Calculated properties

MgBi₄O₈ (space group P1̄, triclinic) by r2SCAN meta-GGA => lattice constant a 6.262 Å, b-axis length 6.269 Å, cell length c 6.453 Å
PtIn2 (space group Fm-3m), Cu substituting for In, 1 in 16 by r2SCAN meta-GGA => lattice constant a 6.371 Å, average distance from the dopant site to its 4 nearest neighbors 2.746 Å, per-atom volume change ΔV/V0 -1.536 %
Sc8As4S3 (space group C2/m) by r2SCAN meta-GGA => lattice constant a 10.64 Å, b-axis length 10.65 Å, cell length c 7.509 Å
Y2Ge3 (space group C2/m) by r2SCAN meta-GGA => lattice constant a 7.576 Å, b-axis length 8.365 Å, cell length c 4.062 Å, D_calc 6.042 g/cm^3, average nearest-neighbor distance 2.772 Å, average distance d_avg from Ge to the 8 nearest atoms 2.918 Å
GaAl3As4 (space group P3m1), Pb substituting for Al (site 2 of 3), 1 in 12 by r2SCAN meta-GGA => lattice constant a 4.038 Å, cell length c 13.28 Å, average distance from the dopant site to its 4 nearest neighbors 2.726 Å, per-atom volume change ΔV/V0 2.624 %
MgNi2AuN (space group P4/mmm), Co substituting for Mg, 1 in 6 by r2SCAN meta-GGA => lattice constant a 3.812 Å, cell length c 4.079 Å, average distance from the dopant site to its 2 nearest neighbors 1.880 Å, per-atom volume change ΔV/V0 -1.306 %
Sn2Ge5Si (space group Pm) by r2SCAN meta-GGA => lattice constant a 6.837 Å, b-axis length 4.133 Å, cell length c 7.164 Å
PuOF (space group P4/nmm, tetragonal) by DFT (PBEsol) => lattice constant a 3.911 Å, cell length c 5.638 Å, D_calc 10.74 g/cm^3, average nearest-neighbor distance 2.376 Å, min. internuclear distance 2.293 Å [measured: a = 4.05, c = 5.72 Å (PbFCl type); PuOF (fcc, Fm-3m): density 9.76 g/cm³]
Sc₄SeTe₅ (space group C2/m, monoclinic), antimony substitutional on selenium (Sb_Se), 1 of 4 replaced by r2SCAN meta-GGA => lattice constant a 17.83 Å, b-axis length 4.074 Å, cell length c 8.291 Å, average distance from the dopant site to its 6 nearest neighbors 2.922 Å, per-atom volume change ΔV/V0 0.754 %
VGa2O4 (space group Imma), Hf substituting for V, 1 in 4 by r2SCAN meta-GGA => lattice constant a 5.910 Å, b-axis length 6.091 Å, cell length c 8.612 Å, average distance from the dopant site to its 6 nearest neighbors 2.097 Å, per-atom volume change ΔV/V0 6.338 %
PtPdSi2 (space group P21/m), Al substituting for Si (site 1 of 2), under -2% of biaxial strain in the (100) plane (on the ordered crystal's own axes), 12.5% Al by DFT (PBEsol) => lattice constant a 5.672 Å, b-axis length 3.480 Å, cell length c 5.864 Å, average distance from the dopant site to its 8 nearest neighbors 2.605 Å, per-atom volume change ΔV/V0 0.049 %
IrNiSi (space group P4/nmm, tetragonal) by r2SCAN meta-GGA => lattice constant a 3.511 Å, cell length c 5.980 Å, D_calc 12.57 g/cm^3, average nearest-neighbor distance 2.330 Å, min. internuclear distance 2.321 Å
TiTaNb₂Co₈ (space group P3m1, trigonal), iron substitutional on cobalt (Fe_Co) (site 4 of 4), 1 of 24 replaced by r2SCAN meta-GGA (remark: doubtful) => lattice constant a 4.786 Å, cell length c 7.788 Å, average distance from the dopant site to its 6 nearest neighbors 2.390 Å, per-atom volume change ΔV/V0 0.310 %
Ta₂VW₃ (space group P4/mmm, tetragonal) by r2SCAN meta-GGA => lattice constant a 3.180 Å, cell length c 9.521 Å, D_calc 16.64 g/cm^3, average nearest-neighbor distance 2.735 Å, min. internuclear distance 2.698 Å
BaCu₃InS₄ (space group Ama2, orthorhombic), germanium substitutional on indium (Ge_In), 1 of 4 replaced by r2SCAN meta-GGA => lattice constant a 10.53 Å, b-axis length 10.73 Å, cell length c 6.688 Å, average distance from the dopant site to its 4 nearest neighbors 2.452 Å, per-atom volume change ΔV/V0 -0.539 %
Ba3SrTa2O9 (space group P-3m1), Ir substituting for Ta, 1 in 4 by r2SCAN meta-GGA => lattice constant a 5.948 Å, cell length c 7.514 Å, average distance from the dopant site to its 6 nearest neighbors 1.984 Å, per-atom volume change ΔV/V0 -1.219 %
GaAl4NAs4 (space group Cm) by r2SCAN meta-GGA => lattice constant a 12.71 Å, b-axis length 3.828 Å, cell length c 9.398 Å
V₁₂SnGe₃ (space group Pmmm, orthorhombic) by r2SCAN meta-GGA => lattice constant a 4.767 Å, b-axis length 4.811 Å, cell length c 9.567 Å
Ga₃Al₅P₆As₂ (space group Pm, monoclinic) by r2SCAN meta-GGA => lattice constant a 9.550 Å, b-axis length 3.902 Å, cell length c 9.553 Å
TiW (space group R3), Nb substituting for Ti (12-fold site), 1 in 16 by r2SCAN meta-GGA => lattice constant a 7.172 Å, cell length c 8.794 Å, average distance from the dopant site to its 12 nearest neighbors 2.855 Å, per-atom volume change ΔV/V0 0.361 %
CdI2-type ZrTe₂, tantalum substitutional on zirconium (Ta_Zr), 1 of 9 replaced by r2SCAN+D3(BJ) => lattice constant a 3.946 Å, cell length c 6.742 Å, average distance from the dopant site to its 6 nearest neighbors 2.821 Å, per-atom volume change ΔV/V0 -1.564 %
RuIrCu₂Al₈ (space group C222, orthorhombic), gallium substitutional on aluminum (Ga_Al) (next to 11 Al, 2 Cu, 1 Ir and 1 Ru), 1 of 24 replaced by r2SCAN meta-GGA => lattice constant a 5.015 Å, b-axis length 8.424 Å, cell length c 8.577 Å, average distance from the dopant site to its 15 nearest neighbors 2.965 Å, per-atom volume change ΔV/V0 0.083 %
ZrNb₅Ir₂ (space group P4̄m2, tetragonal) by r2SCAN meta-GGA => lattice constant a 5.182 Å, cell length c 5.198 Å, D_calc 11.18 g/cm^3, average nearest-neighbor distance 2.660 Å, average distance d_avg from Nb to the 14 nearest atoms 3.014 Å
Fe₄CoGe₂ (space group R3̄m, rhombohedral) by r2SCAN meta-GGA => lattice constant a 4.049 Å, cell length c 17.95 Å
NaP, thin film exposing the (001) face, with a thickness of about 10 Å by DFT (PBEsol) => lattice constant a 5.610 Å, b-axis length 5.993 Å, average nearest-neighbor distance 2.556 Å, thickness excluding van der Waals radii 9.083 Å
U3Si (space group I4/mcm) by r2SCAN meta-GGA => lattice constant a 5.954 Å, cell length c 8.542 Å, D_calc 16.28 g/cm^3, average nearest-neighbor distance 2.860 Å, min. internuclear distance 2.821 Å [measured: a = 6.02, c = 8.68 Å (tetragonal face-centered), density 15.57 g/cm³ (ε, tetragonal, 298 K)]
RuCu₃Al₄ (space group P4/mmm, tetragonal), silicon substitutional on aluminum (Si_Al), 1 of 16 replaced by r2SCAN meta-GGA => lattice constant a 4.160 Å, cell length c 5.974 Å, average distance from the dopant site to its 8 nearest neighbors 2.509 Å, per-atom volume change ΔV/V0 -0.386 %
τ-Co₂₀Al₃B₆, selenium substitutional on boron (Se_B), 1 of 6 replaced by r2SCAN meta-GGA => lattice constant a 10.56 Å, average distance from the dopant site to its 8 nearest neighbors 2.230 Å, per-atom volume change ΔV/V0 4.770 %
Cu₂HgSnSe₂Te₂ (space group C2, monoclinic), indium substitutional on tin (In_Sn), 25% In doping by r2SCAN meta-GGA => lattice constant a 13.38 Å, b-axis length 6.040 Å, cell length c 6.034 Å, average distance from the dopant site to its 4 nearest neighbors 2.703 Å, per-atom volume change ΔV/V0 -0.268 %
Rb₂Al₂As₂O (space group P1̄, triclinic) by HSE06 hybrid DFT => lattice constant a 11.72 Å, b-axis length 4.043 Å, cell length c 8.290 Å, D_calc 3.801 g/cm^3, average nearest-neighbor distance 2.395 Å, average distance d_avg from Rb to the 12 nearest atoms 3.548 Å
Ti₄Ni₄Ge₃Si (space group Pm, monoclinic), zinc substitutional on nickel (Zn_Ni) (site 1 of 4), 1 of 8 replaced by r2SCAN meta-GGA => lattice constant a 6.212 Å, b-axis length 3.726 Å, cell length c 7.104 Å, average distance from the dopant site to its 12 nearest neighbors 2.704 Å, per-atom volume change ΔV/V0 1.344 %
Hf5Sn4 (space group P63/mcm), Sb substituting for Sn (8-fold site), 1 in 16 by r2SCAN meta-GGA => lattice constant a 8.723 Å, cell length c 5.899 Å, average distance from the dopant site to its 8 nearest neighbors 2.889 Å, per-atom volume change ΔV/V0 0.088 %